First-principles data

Crystal & Case & Functional & Remark & Result \\
\hline
the reaction Ru(PF3)5* → Ru(PF3)4* + PF3* on Ru(0001) precovered with 5.7 NH per nm² & 1.59 nm² cell & optB88-vdW//rev-vdW-DF2 & the same calculation in rev-vdW-DF2 missed its lab check on clean surfaces' barriers; only an estimate, as no saddle converged & forward activation barrier from the adsorbed reactant 0.91 eV; transition-state energy referenced to the vapor-phase reactant 0.07 eV \\
reaction Ti(CH3)(Cp)* → Ti(CH3)* + (Cp)* on Si/Ti-terminated Ti5Si3(0001) & - & RPBE//rev-vdW-DF2 & the program warned about an electronic state; the saddle has no imaginary mode on a rigid slab & forward activation barrier from the adsorbed reactant 0.88 eV \\
surface reaction NH3_ads → NH2_ads + H_ads on Ir(211) with 9.1 × 10¹⁴ cm⁻² of preadsorbed NH & simulation cell of 1.09 nm² in the surface plane & r²SCAN+rVV10//rev-vdW-DF2 & the same calculation in rev-vdW-DF2 missed its lab check on clean surfaces' barriers & forward activation barrier from the adsorbed reactant 1.51 eV; transition-state energy referenced to the vapor-phase reactant 0.43 eV; difference in gas-referenced transition-state energy between the covered and clean surfaces (covered − clean) 1.16 eV \\
the reaction SiH3N(C(CH3)(NCH(CH3)2))(CH(CH3)2)* → SiH2N(C(CH3)(NCH(CH3)2))(CH(CH3)2)* + H* on Co/Si-terminated CoSi2(110) & - & r²SCAN+rVV10//rev-vdW-DF2 & the same calculation in rev-vdW-DF2 missed its lab check; a lower, chelated state may have been missed; it probably has a faster way to split & forward activation barrier from the adsorbed reactant 0.67 eV \\
reaction Co(Me-amd)2* → Co(CH3NC(CH3)NCH2)(Me-amd)* + H* on Co/Si-terminated CoSi(100) precovered with 2.6 Me-amd per nm² & 1.56 nm² cell, Me-amd: N,N'-dimethylacetamidinate & rev-vdW-DF2 & this method missed its lab check on clean surfaces' barriers; the surface itself rearranges; the layer rearranges into a higher form than its reference, and a lower one may exist & forward activation barrier from the adsorbed reactant 0.67 eV \\
Cl atom transfer from adsorbed CH3Cl to the Al-terminated Ni2Al3(10-11) surface, leaving CH3* & - & r²SCAN+rVV10//rev-vdW-DF2 & the same calculation in rev-vdW-DF2 missed its lab check & forward activation barrier from the adsorbed reactant 0.18 eV; transition-state energy referenced to the vapor-phase reactant -0.31 eV \\
reaction Rh(EtCp)(CO)2* → Rh(cyclo[C(CHCH3)CHCHCHCH])(CO)2* + H* on Rh(111) precovered with 7.6 CO per nm² & simulation cell of 1.57 nm² in the surface plane & RPBE//rev-vdW-DF2 & - & forward activation barrier from the adsorbed reactant 1.66 eV; difference in gas-referenced transition-state energy between the covered and clean surfaces (covered − clean) 2.03 eV \\
dissociation of Ta(CH3)3Cl2* into Ta(CH3)2Cl2* and CH3* on the Al-terminated Al3Ta(110) slab precovered by CH3 at 7.2 per nm² & simulation cell of 1.4 nm² in the surface plane & optB88-vdW//rev-vdW-DF2 & the same calculation in rev-vdW-DF2 missed its lab check on clean surfaces' barriers; the layer has a lower arrangement that the search missed; the barrier may be too high, as the path starts above the reactants' lowest state; the layer rearranges into a higher form than its reference, and a lower one may exist; a lower path may have been missed; only an estimate, as no saddle converged; DFT didn't follow the whole path & forward activation barrier from the adsorbed reactant 1.42 eV; transition-state energy referenced to the vapor-phase reactant 0.93 eV \\
the reaction Al(N(CH3)2)2(Cp)* → Al(N(CH3)2)2* + (Cp)* on Al-terminated NiAl(100) & - & rev-vdW-DF2 & this method missed its lab check; an adsorbate's ring lies on the surface, and has nearly left its metal & forward activation barrier from the adsorbed reactant 1.10 eV \\
reaction SiHCl3* → SiHCl2* + Cl* on Si-terminated C54-TiSi2(111) precovered with 3.9 (Cp) per nm² & simulation cell of 1.82 nm² in the surface plane & RPBE//rev-vdW-DF2 & the layer has a lower arrangement that the search missed; the reactant is unbound in this method, so this means little & forward activation barrier from the adsorbed reactant 3.14 eV \\
reaction Al(N(CH3)2)3* → Al(N(CH3)2)2* + N(CH3)2* on Al-terminated θ-CuAl2(001) precovered with 6.6 I per nm² & simulation cell of 1.83 nm² in the surface plane & optB88-vdW//rev-vdW-DF2 & the same calculation in rev-vdW-DF2 missed its lab check on clean surfaces' barriers; the surface itself rearranges; only an estimate, as no saddle converged; further bonds break past the saddle & forward activation barrier from the adsorbed reactant 4.04 eV; transition-state energy referenced to the vapor-phase reactant 3.06 eV \\
TiI4* → TiI3* + I* on H-precovered, Al-terminated Al3Ti(110) (17.1 H/nm²) & simulation cell of 1.4 nm² in the surface plane & RPBE//rev-vdW-DF2 & the surface itself rearranges; the layer rearranges into a higher form than its reference, and a lower one may exist; an adsorbed state may be short-lived; it may split as it lands; the search may have missed a lower arrangement of the layer; the reactant is unbound in this method, so this means little; the top lies below the separated reactants or products & forward activation barrier from the adsorbed reactant -0.31 eV \\
Al(CH3)F2(ads) → Al(CH3)F(ads) + F(ads) on Al-terminated D023-ZrAl3(110) & - & optB88-vdW//rev-vdW-DF2 & the same calculation in rev-vdW-DF2 missed its lab check & forward activation barrier from the adsorbed reactant 0.46 eV; transition-state energy referenced to the vapor-phase reactant -1.55 eV \\
reaction MoH2Cp2* → MoHCp2* + H* on Mo(321) & - & RPBE//rev-vdW-DF2 & an adsorbate's ring lies on the surface, and has nearly left its metal; the barrier may be too low, as DFT didn't follow the whole path; it probably has a faster way to split & forward activation barrier from the adsorbed reactant 0.10 eV \\
step HI* → H* + I* on ZrSi2(021) (Si termination, axes c < a < b) & - & r²SCAN+rVV10//rev-vdW-DF2 & the same calculation in rev-vdW-DF2 missed its lab check; the saddle is mainly another motion than the bond's breaking & forward activation barrier from the adsorbed reactant 0.16 eV; transition-state energy referenced to the vapor-phase reactant -0.32 eV \\
Ni(CH2CHCH2)2* → Ni(CH2CHCH2)(CH2CCH2)* + H* on Cl-precovered, Si-terminated NiSi2(111) (7.8 Cl/nm²) & simulation cell of 1.15 nm² in the surface plane & RPBE//rev-vdW-DF2 & it may split as it lands; the surface itself rearranges; the layer rearranges into a higher form than its reference, and a lower one may exist & forward activation barrier from the adsorbed reactant 3.91 eV \\